DFT results

Formula, Space group, Functional, Mean electron effective mass [electron masses]
CuBiO2, No. 12, DFT (PBEsol), 0.32